Computed values

Task: estimate the DFT (r2SCAN) result for AgMg2GaO4 (space group I-42m).
Answer: V/N 12.6 Å3/atom

Task: estimate the DFT (r2SCAN) result for BaAgGaSn₂ (space group I-4m2).
Answer: ΔHf -0.43 eV per atom

Task: estimate the HLE16 result for In₂Ga₂SeS₃ (space group Pm).
Answer: hole conductivity effective mass (directional harmonic mean) 1.192 m_0

Task: estimate the optB88-vdW result for Mg2YCo2 (space group I4/mmm).
Answer: magnetic moment per atom 0.05 μ_B/atom

Task: estimate the DFT (LDA) result for AgRhCo₄Al₆ (space group I4/mmm).
Answer: mean density of states in a window of roughly ±0.4 eV centred on EF 0.451 states/eV per atom

Task: estimate the vdW-DF3-opt2 result for two-layer pseudowollastonite (CaSiO3) (space group C2/c) (-1.2% uniaxial strain along [001]).
Answer: theoretical direct band gap 4.790 eV

Q: What does TPSS give for KInTe2 (space group I-4m2)?
A: The theoretical direct band gap is 0.883 eV.

Task: estimate the DFT-PBEsol result for Pt₅Pd₃ (space group R-3m).
Answer: mean density of states in a window of roughly ±0.2 eV centred on EF 1.827 states/eV per atom, shear modulus (VRH average) 69.84 GPa, E_Hill 192.2 GPa, elastic tensor component C11 372.6 GPa, elastic tensor component C12 211.5 GPa and elastic tensor component C13 197.5 GPa

Task: estimate the SevenNet-0 (machine-learned potential) result for MgCdHg4Te6 (space group P3m1).
Answer: ΔHf -0.35 eV per atom

Q: What does PET-OMAD-S (machine-learned potential) give for Cd4SSe3 (space group Pmn21) (at 4.5 GPa)?
A: The V/N is 25.4 Å3/atom.

Task: estimate the PET-MAD-S 1.6 (machine-learned potential) result for Na₃AgCl₃Br (space group Pm-3m).
Answer: V/N 22.9 Å3/atom

Task: estimate the hybrid DFT (HSE06) result for BaLaCuS2Se (space group Cmcm).
Answer: ΔHf -1.91 eV per atom